According to DFT-r2SCAN, RuUSb [P-62m] (remark: the magnetic order is undecided) has a site magnetic moment (max.) of 2.19 μ_B, a saturation magnetic polarisation Js of 0.41 T, an absolute spin polarisation at the Fermi level of 70 % and an E(lowest non-FM order) − E(FM) of 4 meV per magnetic atom.
According to DFT-r2SCAN, Yb2AsS [R-3m] has a site magnetic moment (max.) of 0.45 μ_B, a saturation magnetic polarisation Js of 0.12 T, an absolute spin polarisation at the Fermi level of 97 % and an E(lowest non-FM order) − E(FM) of 0.0 meV per magnetic atom.